Calculated properties

Q: What does DFT (r2SCAN) give for rhombohedral Li5PCl2 (space group R-3m, rhombohedral)?
A: The bulk modulus K is 25 GPa.

Task: estimate the DFT (r2SCAN) result for tetragonal Rb2SbCl6 (space group P4/mmm, tetragonal).
Answer: net magnetic moment μ 0.0 Bohr magnetons per atom

Q: What does DFT (r2SCAN) give for Zr3BeSi3 (space group Imm2)?
A: The ΔHf is -0.9 eV atom⁻¹.

Q: What does r2SCAN+U give for NaCrVF6 (space group R3)?
A: The largest atomic magnetic moment is 2.36 μ_B, the saturation magnetisation μ_0M_s is 0.00 T and the magnetic energy difference ΔE = E_other − EFM (lowest-energy other order) is -16 meV per magnetic atom.

Q: What does r2SCAN+U give for orthorhombic BaDy2NiO5 (space group Immm, orthorhombic) (remark: 4f moments left out)?
A: The largest atomic magnetic moment is 1.60 μ_B, the saturation magnetisation μ_0M_s is 0.00 T and the magnetic energy difference ΔE = E_other − EFM (lowest-energy other order) is -58 meV per magnetic atom.

Q: What does r2SCAN+U give for tetragonal SrFe2O4 (space group I-4, tetragonal)?
A: The ρ is 3.92 g/cm^3 and the decomposition energy ΔEd (compound minus competing phases) is 79 meV/atom.

Task: estimate the hybrid DFT (HSE06) result for tetragonal SrMgBiF (space group P4/nmm, tetragonal).
Answer: volume per atom 25 Å3/atom

Q: What does DFT (r2SCAN) give for hexagonal LiY3Mn3Ge2 (space group P-62m, hexagonal)?
A: The volume per atom is 20 Å3/atom.

Q: What does r2SCAN+rVV10 give for tetragonal CuZnMnVSe4 (space group I-4, tetragonal)?
A: The theoretical minimum direct band gap is 0.75 eV.

Q: What does DFT (r2SCAN) give for tetragonal TiV2Ge2 (space group P4/mbm, tetragonal)?
A: The ρ is 6.75 g/cm^3, the decomposition energy ΔEd (compound minus competing phases) is 122 meV/atom, the cohesive energy of the solid is 4.78 eV atom⁻¹ and the N(EF) is 0.40 per eV per atom.

Task: estimate the an optimally tuned hybrid (PBE-based) result for monoclinic CuBeInS3 (space group Cc, monoclinic).
Answer: tuned short-range exact-exchange mixing parameter 25.5 % and quadratic spread of the Wannier function used to tune the functional 4.66 Å²

Task: estimate the DFT (r2SCAN) result for hexagonal TaV2B4P (space group P-6m2, hexagonal).
Answer: bulk modulus K 270 GPa

Q: What does DFT (r2SCAN) give for KAgF4 (space group C2/m)?
A: The ΔHf is -1.9 eV atom⁻¹.

Q: What does r2SCAN+rVV10 give for tetragonal Co2TeO6 (space group P42/mnm, tetragonal)?
A: The ρ is 6.65 g/cm^3, the decomposition energy ΔEd (compound minus competing phases) is -43 meV/atom and the cohesive energy of the solid is 4.55 eV atom⁻¹.

Task: estimate the r2SCAN+rVV10 result for orthorhombic Na3Al2Sn2Bi (space group Cmc21, orthorhombic).
Answer: theoretical E_gap 0.0 eV

Q: What does DFT (r2SCAN) give for GdRu (space group Pm-3m)?
A: The ΔHf is -0.2 eV atom⁻¹.

Q: What does DFT (PBEsol) give for Ni3Be4 (space group R-3)?
A: The net magnetic moment μ is 0.0 Bohr magnetons per atom.

Task: estimate the DFT (PBEsol) result for EuSbO4 (space group P21/c).
Answer: Hubbard-I f-to-conduction-band excitation energy 7.9 eV

Task: estimate the r2SCAN+rVV10 result for AlNbCl8 (space group Cmcm).
Answer: volume per atom 27 Å3/atom

Task: estimate the DFT (r2SCAN) result for orthorhombic GdNb2B2H4 (space group Cmmm, orthorhombic).
Answer: net magnetic moment μ 0.0 Bohr magnetons per atom

Q: What does DFT (r2SCAN) give for orthorhombic V2ClF5 (space group Imm2, orthorhombic)?
A: The net magnetic moment μ is 0.0 Bohr magnetons per atom.

Task: estimate the DFT (r2SCAN) result for rhombohedral MgZrF6 (space group R-3, rhombohedral).
Answer: shear modulus 23.9 GPa and E-modulus 42 GPa

Task: estimate the r2SCAN+rVV10 result for hexagonal K3P (space group P63/mmc, hexagonal).
Answer: bulk modulus K 17 GPa

Q: What does DFT (PBEsol) give for tetragonal ThRhGe (space group I41md, tetragonal)?
A: The ω_log is 6.7 meV, the clean-limit London penetration depth is 107 nm, the intrinsic coherence length ξ0 is 15 nm, the superconducting gap variation over the Fermi surface is 31 % and the λ × mean-squared phonon energy is 133 meV².

Q: What does r2SCAN+rVV10 give for BiCdO2Cl (space group I4mm)?
A: The net magnetic moment μ is 0.0 Bohr magnetons per atom.

Task: estimate the rev-vdW-DF2 result for orthorhombic CaHfS3 (space group Cmcm, orthorhombic).
Answer: ρ 5.06 g/cm^3

Task: estimate the DFT (PBE) result for tetragonal Ti4TaSi3 (space group I4/mcm, tetragonal).
Answer: net magnetic moment μ 0.0 Bohr magnetons per atom

Q: What does DFT (PBE) give for hexagonal Dy3Pt5Al (space group P-62m, hexagonal) (remark: 4f moments left out)?
A: The net magnetic moment μ is 0.0 Bohr magnetons per atom.

Q: What does DFT (r2SCAN) give for hexagonal Ni7B3 (space group P63mc, hexagonal)?
A: The ΔHf is -0.3 eV atom⁻¹.

Task: estimate the DFT (r2SCAN) result for orthorhombic MnFeSe2 (space group Pccm, orthorhombic).
Answer: ρ 4.70 g/cm^3, decomposition energy ΔEd (compound minus competing phases) 65 meV/atom and cohesive energy of the solid 3.85 eV atom⁻¹

Task: estimate the hybrid DFT (HSE06) result for tetragonal Cs2LiAuI6 (space group I4/mmm, tetragonal).
Answer: theoretical E_gap 1.2 eV

Task: estimate the r2SCAN+rVV10 result for Cs2InIO6 (space group Fm-3m).
Answer: volume per atom 15 Å3/atom